Calculated properties

SbP (space group No. 164) / HSE06+D3(BJ) / volume: 24.2 Å³/atom
ordered K0.5Na0.5TlI2 (space group No. 10), +1.5% uniaxial deformation along [100] / SevenNet-l3i5 (machine-learned potential) / strain energy: 0.238 meV/atom / uniaxial stress (+ tensile, − compressive): 0.120 GPa
ZnHfN2 (space group No. 166) / HSE06 / formation energy from the elements: -0.96 eV atom⁻¹
Ca2Pt2Cd (space group No. 12) / r2SCAN+SOC / near-Fermi-level density of states (DOS, window half-width ≈ 0.4 eV): 0.387 states/eV per atom